## BaMgPF [P4/nmm], (101) surface, 7.8 Å film
HSE results
calculated band gap: 2.12 eV

## intermetallic BaMgZnGa2(100) [No. 119], film thickness 6.8 Å
GGA-PBEsol results
calculated band gap: 0.00 eV

## Hg7ZnSe4Te4 [No. 156]
MS1 results
calculated band gap: 0.00 eV

## PbFAt [No. 129], atomically thin sheet, 2L
GGA-PBEsol results
calculated band gap: 1.59 eV

## tin(IV) selenide [No. 166]
MS-PBEl results
calculated band gap: 0.71 eV
expt.: SnSe2 (trigonal, P-3m1): band gap = 0.97 eV

## intermetallic Au2Cu3Al2, (001)-cut slab, thickness ≈ 13 Å, indices referred to the ordered cell
DFT-LDA results
calculated band gap: 0.00 eV

## Hg3Cs2Ge2S8(110) [No. 2], film thickness 8.0 Å
HSE results
calculated band gap: 2.94 eV

## Al2K2Se3S [No. 1]
MN12-SX results
calculated band gap: 3.47 eV

## intermetallic CoGa2Al6(001) [No. 71], film thickness 12.4 Å
r2SCAN+rVV10 results
calculated band gap: 0.00 eV

## intermetallic CrPtNi3(100) [No. 12], film thickness 6.3 Å
WC results
calculated band gap: 0.00 eV

## PdBaSbO6(11-20) [No. 149], film thickness 7.9 Å
HSE results
calculated band gap: 0.00 eV

## intermetallic Co2PdAl3 [No. 123]
HSE results
calculated band gap: 0.00 eV

## rubidium manganese copper telluride (Rb2MnCu2Te4), (110)-cut slab, thickness ≈ 8 Å, indices referred to the ordered cell, S substituted for the outermost Te
HSE results
calculated band gap: 0.00 eV

## Ga2PAs [Pmc21]
GGA-PBEsol results
calculated band gap: 0.91 eV
expt.: GaP0.5As0.5 (alloy, F-43m): band gap = 2.05 eV

## Al5NAs4 [No. 8]
HSE results
calculated band gap: 1.29 eV

## sodium lithium zinc selenide (NaLiZnSe2) [No. 12], (010) face, film thickness 8.1 Å
HSE12+SOC results
calculated band gap: 3.00 eV

## intermetallic TaNbFe6 [No. 123]
PBEsol+DMFT results
calculated band gap: 0.00 eV

## barium nickel antimonide (BaNiSb) [No. 198]
HSE results
calculated band gap: 0.00 eV

## CoBaS2O8 [No. 12]
HSE results
calculated band gap: 4.61 eV

## zirconium nickel silicide (Zr3Ni2Si4) [No. 12]
HSE results
calculated band gap: 0.00 eV

## Hg2Cd2ZnSe2Te3 [No. 8]
OFR2 results
remark: doubtful: the gap is so narrow that the bands may be crossed or inverted
calculated band gap: 0.10 eV

## beryllium mercury telluride (BeHg4Te5), (010)-cut slab, thickness ≈ 9 Å, indices referred to the ordered cell, S substituted for the outermost Te
HSE12 results
calculated band gap: 1.49 eV

## lanthanum copper rhodium germanide (LaCuRhGe2) [No. 119], (100) face, film thickness 8.4 Å
r2SCAN+SOC results
calculated band gap: 0.00 eV

## LiC2HO2 [No. 2]
HSE results
calculated band gap: 4.59 eV

## Ga4HgAs4S(11-20) [No. 160], film thickness 4.0 Å
HSE results
remark: doubtful: the cells may differ in a second way, such as a distortion that only some of them made, so their differences needn't come from the stated change
calculated band gap: 2.30 eV

## tantalum iron telluride (TaFeTe2) [No. 156], atomically thin sheet, 2L
r2SCAN+D3(BJ) results
calculated band gap: 0.00 eV

## Co2Ge3 [C2/c], (010) surface, 7.4 Å film
HSE results
calculated band gap: 0.00 eV

## intermetallic CaAuGa, (100)-cut slab, thickness ≈ 8 Å, indices referred to the ordered cell
GGA-PBEsol results
calculated band gap: 0.00 eV

## magnesium actinium oxide (MgAc2O4) [No. 139], (100) face, film thickness 3.9 Å
HISS results
calculated band gap: 4.22 eV

## WMoGe4 [Cmmm], (010) surface, 12.3 Å film
GGA-PBEsol results
calculated band gap: 0.00 eV

## Ta5W4Al [P4/mmm], (110) surface, 4.6 Å film
HSE results
calculated band gap: 0.00 eV

## intermetallic MnFe2Al3(101) [No. 123], film thickness 5.4 Å
N12 results
calculated band gap: 0.00 eV